DFT results

| Crystal | System | Functional | Remark | Result |
|---|---|---|---|---|
| gaseous FNO | name: nitrosyl fluoride | B2GP-PLYP-D3(BJ)//ωB97X-D3(BJ) | not checked against measurements | vertical ionization energy 13.19 eV; adiabatic ionization potential (cation consists of loosely bound fragments) 11.73 eV; VEA 0.30 eV; adiabatic EA with a considerably stretched optimized anion 1.33 eV; E(neutral) − E(anion) at the optimised anion geometry (strongly stretched) 2.14 eV |
| ferroelectric orthorhombic HfO₂ | Ta incorporated on the Hf sublattice, total spin moment of 1 μB in the -4 charge state and 0 μB in the -5 charge state | HSE06 | an unsure charge correction; such energies were too low in their lab check | vertical photoionization energy for electron emission from charge state -5 1.12 eV; vertical emission energy for recombination of a valence band hole with the defect in charge state -5 4.97 eV |
| aqueous cleavage of the Si-Si bond of SiH3-SiH3 (a cluster model of silicon) by water (helped by ethylenediamine) | 3 additional explicit water molecules, 1 M etchant, associative mechanism | r²SCAN-D4/SMD//B3LYP-D4 | this method missed its lab check | Gibbs energy change ΔG for forming the prereaction complex from the separated reactants at 25 °C 30.9 kJ mol⁻¹; relative Gibbs energy of TS1 (Si-O bond forming and H transfer, 25 °C, separated reactants taken as zero) 65.6 kJ mol⁻¹; Gibbs energy change from the separated reactants to the first intermediate (adduct) at 25 °C 61.8 kJ mol⁻¹; free energy of the Si–Si cleavage transition state TS2 at 25 °C relative to the reactants at infinite separation 68.9 kJ mol⁻¹; ΔG(IM2) relative to isolated reactants (bond cleaved, new group on central atom, T = 25 °C) 48.2 kJ mol⁻¹; Gibbs free energy of intermediate 3 (bond cleaved, new group on the central atom) relative to the separated reactants at 25 °C 46.2 kJ mol⁻¹ |
| 5-layer stack of MoS2 in AbA BaB CbC BaB AbA stacking | bottom-up stacking notation, uppercase anions | LDA | not checked against measurements | avg. ESP at layer 2 atoms minus avg. ESP at layer 1 atoms (bottom-up numbering) 15.4 mV; avg. ESP at layer 3 atoms minus avg. ESP at layer 2 atoms (bottom-up numbering) 81.7 mV; avg. ESP at layer 4 atoms minus avg. ESP at layer 3 atoms (bottom-up numbering) -81.7 mV; avg. ESP at layer 5 atoms minus avg. ESP at layer 4 atoms (bottom-up numbering) -15.4 mV |
| alpha-quartz SiO₂ | As incorporated on the Si sublattice neighboring an O self-interstitial, charge 0, spin 1/2, about C1 symmetry, nucleus: Si with 4 O at 1.61 Å, 3.25 Å from the atom with the most spin | PBEsol on HSE06 geometries | the isotropic part lacks core polarization | ²⁹Si a_iso 0.27 MHz; silicon-29 dipolar hyperfine coupling constant (A∥ − A_iso)/2 -0.39 MHz |
| CH₃CHCHC adsorbed at the Ru/Si-terminated (110) face of CsCl-type RuSi | - | r²SCAN+rVV10//rev-vdW-DF2 | the same calculation in rev-vdW-DF2 missed its lab check | formation energy with CH₄(g) and H₂(g) as reference states 4.11 eV |
| amorphous Si₃N₄ film surface with NH₂ and NH site densities of 4.3 and 4.3 nm⁻², respectively | reaction [C5HF6O2]* + Ru(tmm)(CO)3 → [C5HF6O2]Ru(tmm)(CO)2* + CO (Ru(tmm)(CO)3 = tricarbonyl(trimethylenemethane)ruthenium) at a full inhibitor layer of hexafluoroacetylacetone (enol) (bound by Hhfac + NH2* → C5HO2F6* + NH3; 1.7 per nm²), less one molecule per cell,, surface cell area 1.16 nm² | ωB97M-V//r²SCAN+rVV10 | not checked against measurements; its edge-sharing tetrahedra may be unusually reactive; one patch of a glass that a learned potential made; the slab has a lower form | apparent barrier (transition state vs. separated reactants) 1.03 eV; energy barrier with respect to the adsorbed state 1.86 eV; ΔE, separated reactants → adsorbed products 0.46 eV; reaction energy to the fully separated products, referenced to the separated reactants 0.69 eV |
| Si dangling bond back-bonded to two N and one O near the Si₄O₅N₂/Si(001) interface | 4.1 Å into the amorphous Si4O5N2 from interface 1, total charge 0, reaction: Si-Cl + H2O → Si-OH + HCl | RPBE | one path at one site in one model; an end point may not be fully relaxed; the path dips below its start; not checked against measurements | ETS − EIS 0.83 eV; total-energy change from initial to final state -0.01 eV |
| gas-phase dissociative ionization e⁻ + Mo(CO)2(CNMe) → Mo(CO)(CNMe)⁺ + CO + 2 e⁻ | CNMe: methyl isocyanide | PBE0-D3(BJ)//ωB97X-D3(BJ) | not checked against measurements | thermochemical onset at 0 K 8.47 eV |
| isolated neutral Sn–Au atom pair | b = 0 trajectory on the lowest electronic state found, as a function of relative translational energy | scalar-relativistic CCSD(T) | not checked against measurements | distance of closest approach at 1 eV 1.983 Å; distance of closest approach at 3 eV 1.903 Å; distance of closest approach at 10 eV 1.742 Å; distance of closest approach at 30 eV 1.536 Å; distance of closest approach at 100 eV 1.273 Å; distance of closest approach at 300 eV 1.020 Å |
| non-crystalline LaAlO₃ | reaction La-O + HF → La-F + H-O of one molecule with one La-O bond, for one 2.53 Å bond chosen for a low-energy transition state, attacked La bonded to 6 O, leaving O bonded to 1 Al and 3 La at 96°, 98° and 174° to that bond | PBE0-D3(BJ) on r²SCAN+rVV10 geometries | a learned potential made the glass | calculated electronic gap of the cell at k = 0 before the gas molecule enters 6.00 eV |
| amorphous WO3 with 4.1 OH per nm² (a model of tungsten's native oxide) | ethanol adsorbed, 1.46 nm² cell, gas at 10 Pa | transition-state theory on r²SCAN+rVV10 | not checked against measurements; one patch of a glass that a learned potential made | log10 θ_mol,eq (fractional, non-reactive) at 250 °C -4.7 |